Calculated properties

A neutral vacant yttrium site (site 1 of 2) in N2 Sc1 Y1 (space group No. 164) (48-atom host supercell) was studied in DFT (LDA) (remark: doubtful: the moment doesn't fit the electron count, so bands are partly filled on this k-mesh), where its M_tot per cell equals 1.125 Bohr magnetons and its maximum site-projected spin moment equals 0.160 Bohr magnetons.
A lanthanum dopant on a barium site in B6 Ba2 O12 Pb1 (space group No. 148) (1 out of 4) was studied in OFR2, where its M_tot per cell equals 1 Bohr magnetons and its maximum site-projected spin moment equals 0.237 Bohr magnetons.
A neutral vacant boron site in B2 Mn1 O6 Sr1 (space group No. 148) (40-atom host supercell) was studied in PBEsol+SOC, where its M_tot per cell equals 8.996 Bohr magnetons, its maximum site-projected spin moment equals 2.729 Bohr magnetons and its magnitude of the largest atomic orbital magnetic moment equals 0.025 Bohr magnetons.
A neutral vacant tellurium site (site 2 of 4) in Mo2 Re1 Te8 V1 (space group No. 44) (24-atom host supercell) was studied in rVV10 (remark: doubtful: the moment doesn't fit the electron count, so bands are partly filled on this k-mesh), where its M_tot per cell equals 1.284 Bohr magnetons and its maximum site-projected spin moment equals 0.682 Bohr magnetons.